{"compound": "reaction Al(C2H5)(MeCp)* → Al(MeCp)* + C2H5* on Al/Sc-terminated Al3Sc(111)", "method": "RPBE//rev-vdW-DF2", "remark": "this method puts whole depositions too far uphill", "reaction energy with each species adsorbed separately [eV]": -0.41}
{"compound": "isolated Na⁰–Rb⁰ atom pair", "system": "lowest electronic state found, head-on collision, by centre-of-mass energy", "method": "scalar-relativistic MP2", "remark": "not checked against measurements", "minimum interatomic separation R_min in a collision at 1 eV [Å]": 2.304, "minimum interatomic separation R_min in a collision at 3 eV [Å]": 1.961, "minimum interatomic separation R_min in a collision at 10 eV [Å]": 1.602, "minimum interatomic separation R_min in a collision at 30 eV [Å]": 1.287, "minimum interatomic separation R_min in a collision at 100 eV [Å]": 0.942, "minimum interatomic separation R_min in a collision at 300 eV [Å]": 0.698}
{"compound": "rutile TiO2 with 2 Al for Ti and 2 Ta for Ti in 8 formula units", "system": "lowest arrangement found, stress-free, space group Imma, the ideal rutile cell's axes a ≤ b", "method": "DFT (LDA)", "remark": "the same calculation in r2SCAN+rVV10 missed its lab check; undoped rutile TiO2 comes out much too soft", "soft-mode frequency along the a axis [1/cm]": 110, "frequency of the soft mode polarized along b [1/cm]": 110, "soft-mode frequency ωs in the c direction [1/cm]": 125, "soft-mode dielectric strength normalised to the sum over all polar phonons (E ∥ a)": 0.48, "fraction of the b-axis ionic permittivity due to the soft mode": 0.48, "Δε_soft/ε_ion along c": 0.53}
{"compound": "gas-phase ligand-exchange reaction WCl6 + Al(CH3)3 → W(CH3)Cl5 + Al(CH3)2Cl", "method": "transition-state theory with Eckart tunneling on ωB97M-V//ωB97X-D3(BJ)", "remark": "not checked against measurements", "log10 of the per-collision reaction probability at 100 °C in the high-pressure limit": -14.4, "log10 of the per-collision reaction probability at 200 °C in the high-pressure limit": -12.5, "log10 of the per-collision reaction probability at 300 °C in the high-pressure limit": -11.3, "log10 of the per-collision reaction probability at 400 °C in the high-pressure limit": -10.4}
{"compound": "α-cristobalite SiO2(101) with 4.9 single silanols per nm²", "system": "etch step (*O)3Si(OH) + H2O(g) → (*O)2Si(OH)2 + *OH (H2O breaking the Si-O back bond), 1.63 nm² cell", "method": "ωB97M-V//r2SCAN+rVV10", "remark": "not checked against measurements", "adsorption energy before reaction (negative if bound) [eV]": -0.66, "product energy with respect to the separated reactants [eV]": 0.38, "best-site reaction energy, ΔEr, with the separated reactants as the zero of energy [eV]": -0.12}
{"compound": "hexagonal HfIrSn", "space_group": "P-62m", "system": "r2SCAN structure", "method": "LAK", "product of bulk resistivity and electron mean free path for current along a, with constant mean free path [×10⁻¹⁶ Ω m²]": 292, "(ρ₀λ)_c, constant mean free path [×10⁻¹⁶ Ω m²]": 13.0, "ratio λ/⟨σ⟩ of mean free path to direction-averaged conductivity (constant λ) [×10⁻¹⁶ Ω m²]": 35.7}
{"compound": "gaseous [LiBr]2", "system": "name: lithium bromide dimer", "method": "ωB97M-V//ωB97X-D3(BJ)", "Li 2s contribution to the orbital occupied by the extra electron in the rearranged anion [%]": 86, "added-electron MO fraction not in occupied free-atom subshells, rearranged anion [%]": 10, "root-mean-square (RMS) radius of the attached electron's orbital in the structurally rearranged anion [Å]": 2.9}
{"compound": "amorphous mixed oxide of indium, gallium and zinc in the atomic proportions 4:2:3", "system": "O atom (bonded to 1 In, 1 Ga and 1 Zn; 3.34 Å from the defect) (the higher in shift of 2 such) at an O vacancy holding one H (charge -1; as H on metal; the missing O was bonded to 2 In and 2 Zn; nearest metals In at 2.1 Å, Zn at 2.2 Å, Zn at 2.3 Å, In at 2.4 Å and In at 2.8 Å)", "method": "DFT-r2SCAN", "remark": "not checked against measurements; a learned potential made the glass; it may ionize in a larger cell; metals trap two of the electrons, and in HSE06 such forms are almost never as stable as charge +1; without the cell's charged background, about 0.2 eV higher per unit of positive charge; with the core hole its sign may differ", "ΔEB(O 1s, initial state) with respect to the pristine-film O average [eV]": 0.16, "initial-state O 1s core-level shift (CLS) from the same atom's binding energy in the pristine structure [eV]": 0.13}
{"compound": "dissociative electron ionisation of an isolated MoO2Cl(OH) molecule giving neutral MoOCl(OH), O⁺ and 2 outgoing electrons", "method": "PBE0-D3(BJ)//ωB97X-D3(BJ)", "remark": "not checked against measurements", "thermochemical threshold at 0 K [eV]": 19.91}
{"compound": "Si substituting for Ni at the coincidence interface of NiAl(110) with bcc Ta(110)", "system": "substituting on the most open Ni site, one solute atom per 0.70 nm², matched at 2:3 surface cells, rotated by 0°, Ta strained by 0.1% and 0.1%", "method": "DFT-r2SCAN", "remark": "not checked against measurements; an idealized interface, with no sites tried inside the Ta; an atom of the other material was displaced; the solute relaxes over 1 Å off that site", "energy change on moving the solute from a substitutional site in bulk NiAl to the segregation site [eV]": -1.66}
{"compound": "adsorbed SiCl3N(C(CH3)(NCH(CH3)2))(CH(CH3)2) on the silicon-terminated (111) surface of CoSi2", "method": "RPBE//rev-vdW-DF2", "remark": "the same calculation in rev-vdW-DF2 missed its lab check; a lower, chelated state may have been missed", "E_ads (negative if bound) [eV]": 0.92, "formation energy relative to CH4(g), NH3(g), SiH4(g), HCl(g) and H2(g) [eV]": 7.05}
{"compound": "graphite(0001) surface", "system": "one impact of a neutral 14 eV Ar atom, incident at 60° from the normal, on a line that passes 1.74 Å from C at the top and 1.03 Å from C at the top, slab at 0 K", "method": "r2SCAN molecular dynamics", "remark": "not checked against measurements; one trajectory, not a mean", "no. of slab bonds still broken at the end": 0.00}
{"compound": "MgI⁺ + OH⁻ channel in the electron-impact ion-pair dissociation of gas-phase MgI(OH)", "method": "r2SCAN-D4//ωB97X-D3(BJ)", "remark": "not checked against measurements", "thermochemical threshold at 0 K [eV]": 10.33}
{"compound": "gaseous PH2(OiPr)", "system": "name: isopropoxyphosphine", "method": "ωB97X-D3(BJ)", "Hirshfeld charge on P [e]": 0.13, "Hirshfeld charge on each terminal H atom bonded to the central P [e]": -0.03, "Hirshfeld charge on the isopropoxide ligand [e]": -0.08}
{"compound": "GaEt3 adsorbed on fluorinated monoclinic HfO2(-111), with 18.3 F per nm²", "system": "coverage 0.76 per nm², intact", "method": "RPBE-D3//r2SCAN+rVV10", "remark": "not checked against measurements; the surface is metastable, as it has a lower form", "adsorption energy E_ads (negative = exothermic) [eV]": -0.62}
{"compound": "diamond cubic Si", "space_group": "Fd-3m", "system": "interstitial Y, net spin 0 μB at charge +3 and 1 μB at charge +2", "method": "DFT-r2SCAN", "remark": "such values missed their lab check", "emission linewidth at 0 K for electron capture by the +3 charge state [eV]": 0.09}
{"compound": "pyrrole adsorbed on bare α-Al2O3(0001)", "system": "coverage 0.73 per nm², intact", "method": "rev-vdW-DF2//r2SCAN+rVV10", "adsorption energy E_ads (negative = exothermic) [eV]": -1.22}
{"compound": "zinc-blende GaSb", "space_group": "F-43m", "system": "Sn on Sb's site", "method": "r2SCAN+rVV10 with HSE06 band edges", "remark": "this method missed its lab check", "highest stable defect charge state [e]": 0.00, "lowest thermodynamically stable charge state [e]": -1}
{"compound": "Ga2O3 (amorphous)", "system": "O atom (bonded to 3 Ga; 3.34 Å from the defect) at an O vacancy (charge 0; the missing O was bonded to 3 Ga; nearest metals Ga at 1.5 Å, Ga at 1.6 Å, Ga at 2.5 Å, Ga at 3.3 Å and Ga at 3.3 Å)", "method": "DFT-r2SCAN", "remark": "such values missed their lab check; a learned potential made the glass", "¹⁷O quadrupole coupling C_Q (eQV_zz/h) [MHz]": 5.70, "quadrupole asymmetry parameter η": 0.72}
{"compound": "amorphous mixed oxide of indium, gallium and zinc in the atomic proportions 1:2:1", "system": "O atom (bonded to 3 In and 1 Zn; 3.06 Å from the defect) at interstitial H (charge +1; as a hydroxyl; nearest metals Ga at 2.4 Å, In at 2.6 Å, In at 2.7 Å, In at 2.9 Å and In at 3.0 Å)", "method": "DFT-r2SCAN", "remark": "not checked against measurements; a learned potential made the glass; without the cell's charged background, about 0.2 eV higher per unit of positive charge; with the core hole its sign may differ", "ΔEB(O 1s, initial state) with respect to the pristine-film O average [eV]": -0.31, "initial-state O 1s core-level shift (CLS) from the same atom's binding energy in the pristine structure [eV]": 0.03}
{"compound": "single Mo adatom on the W(110) surface whose outermost layer is one-quarter Ir", "method": "RPBE", "remark": "not checked against measurements; the added element's arrangement is assumed", "lowest hopping diffusion barrier [eV]": 1.169}
{"compound": "amorphous WO3 with 4.1 OH per nm² (a model of tungsten's native oxide)", "system": "inhibitor layer of trimethoxy(propyl)silane (bound by Si(nPr)(OMe)3 + H* → SiC5H13O2* + CH4O), 1.46 nm² cell, 0.7 molecules per nm²", "method": "r2SCAN+rVV10", "remark": "one patch of a glass that a learned potential made", "average Si-O bond length to the surface [Å]": 1.65, "mean Bader charge of the largest adsorbed fragment of a molecule [e]": 0.92, "change in the cell's dipole moment from the uninhibited surface (positive if its positive end points outward) [e Å]": 0.39}
{"compound": "InGaZnO4 (amorphous)", "system": "Zn atom (neighbours O at 1.85, 1.86 and 2.04 Å; nearest metal Ga at 2.94 Å; 2.52 Å from the defect) at an O vacancy (charge +2; the missing O was bonded to 2 In, 1 Ga and 1 Zn; nearest metals Zn at 2.5 Å, In at 2.5 Å, Ga at 2.7 Å, In at 2.8 Å and Zn at 3.1 Å)", "method": "LAK on r2SCAN geometries", "remark": "such values missed their lab check; a learned potential made the glass", "⁶⁷Zn quadrupolar coupling constant C_Q [MHz]": 49.3, "quadrupole asymmetry parameter η": 0.79}
{"compound": "the second transition state in the aqueous cleavage of the Ge-H bond of Ge(GeH3)(OH)2-H (a cluster model of germanium) by OH⁻", "system": "3 further explicit waters, etchant at 1 mol/L, associative path; at this point: Ge-H breaks", "method": "ωB97M-V/SMD//B3LYP-D4", "Wiberg bond order (WBO) of the germanium–hydrogen bond to the leaving group": 0.13, "net atomic charge of the germanium centre from intrinsic atomic orbitals [e]": 1.29, "IAO charge q(H) of the leaving atom [e]": -0.49}
{"compound": "amorphous mixed oxide of indium, gallium and zinc in the atomic proportions 1:1:2", "system": "O atom (bonded to 2 Ga and 1 Zn at 1.83 to 2.00 Å), defect-free, quenched sample 3", "method": "DFT-r2SCAN", "remark": "such values missed their lab check; a learned potential made the glass", "¹⁷O quadrupole coupling C_Q (eQV_zz/h) [MHz]": 6.02, "quadrupole asymmetry parameter η": 0.28}
{"compound": "O vacancy near the interface of amorphous Al2O3 on bixbyite In2O3(001)", "system": "1.9 Å into the amorphous Al2O3 from interface 1", "method": "DFT-HSE06", "remark": "one site in one model; shallow levels aren't counted; includes a wider rearrangement of the stack; a lower structure may be missing", "stable charge state across the band gap of bixbyite In2O3 [e]": 2}
{"compound": "dissociation of adsorbed CH3NH into CH3N* and H* on Si-terminated t-WSi2(112) (tetragonal)", "method": "harmonic transition-state theory on RPBE//rev-vdW-DF2", "remark": "the surface itself rearranges", "log10(kf/s⁻¹) at 200 °C": -6.6, "log10(kf/s⁻¹) at 300 °C": -3.4, "log10(kf/s⁻¹) at 400 °C": -1.1, "log10 of the site-normalized backward rate constant in s⁻¹ at unit coverages, 300 °C": -1.0}
{"compound": "(Zn, La) co-substituted perovskite SrTiO3 (1 Zn on Ti sites and 2 La on Sr sites per 8 formula units)", "system": "lowest arrangement found, stress-free, space group P1, pseudocubic axes a ≤ b ≤ c", "method": "DFT (LDA)", "remark": "the same calculation in PBEsol on the r2SCAN+rVV10 structure missed its lab check", "ε∞ along a": 5.97, "relative permittivity at optical frequencies for E ∥ b": 6.03, "high-frequency relative permittivity parallel to the c axis": 5.99}
{"compound": "clean Co(0001)", "system": "ordered monolayer of the phosphonic acid C4H11O3P (R-PO(OH)2 → RPO3* + H2, R = butyl), 3.17 molecules per nm², 1 per cell", "method": "optB88-vdW on rev-vdW-DF2 geometries", "remark": "not checked against measurements; uncertain by about 0.2 μB", "spin moment change Δms of the FM slab on coating [μB per molecule]": 0.2}
{"compound": "a-InGaO (In:Ga = 1:1)", "system": "In atom (neighbours O at 2.13, 2.13, 2.21, 2.21 and 2.30 Å; nearest metal Ga at 3.12 Å; 4.55 Å from the defect) at an O vacancy (charge +1; the missing O was bonded to 3 Ga; nearest metals Ga at 1.8 Å, Ga at 2.5 Å, Ga at 2.7 Å, In at 3.0 Å and Ga at 3.3 Å)", "method": "HSE06 on r2SCAN geometries", "remark": "not checked against measurements; a learned potential made the glass; it may ionize in a larger cell; this method's Ga and In couplings were 30 to 70% too small in two measured radicals; the isotropic part lacks core polarization; this form is never the stable one in HSE06", "isotropic part of the ¹¹⁵In hyperfine tensor [MHz]": 119, "¹¹⁵In hyperfine coupling tensor principal component (smallest in magnitude) [MHz]": 119, "second-strongest principal hyperfine coupling to the indium-115 nucleus [MHz]": 119, "A_max(¹¹⁵In) (hyperfine principal value of largest magnitude) [MHz]": 121}
{"compound": "S/Al(111)", "system": "2.0 S atoms/nm², most stable site", "method": "rev-vdW-DF2", "maximum atomic displacement d_max in the host [Å]": 0.13, "elastic strain energy stored in the host lattice [eV]": 0.15}
{"compound": "amorphous mixed oxide of indium, gallium and zinc in the atomic proportions 3:1:2", "system": "In atom (bonded to 6 O; 3.27 Å from the defect) at interstitial H (charge -1; as H on metal; nearest metals Zn at 1.7 Å, In at 1.9 Å, Ga at 2.4 Å, Zn at 3.2 Å and In at 3.3 Å)", "method": "HSE06 on r2SCAN geometries", "remark": "such values missed their lab check, which had only other elements; a learned potential made the glass; usually not the lowest form at this charge", "¹¹⁵In quadrupolar coupling constant C_Q [MHz]": -301}